Calculated properties

Compound & Space group & Case & Method & DOS near E$_F$ (about ±0.2 eV) [states/eV per atom] \\
\hline
trigonal Nb$_2$Ru (10$\bar{1}$0) & P$\bar{3}$m1 & d$_{slab}$ = 7.8 Å & DFT-LDA & 1.015 \\